DFT results

According to DFT (LDA), GaO₄P in Pnma, No. 62 has a harmonic average of the effective mass of holes over crystal directions of 1.758 m0.
At the DFT-HSE06 level, O3-NaCoO2 in R-3m (+1.6% uniaxial strain along [1-100]) shows a computed minimum direct band gap of 4.160 eV.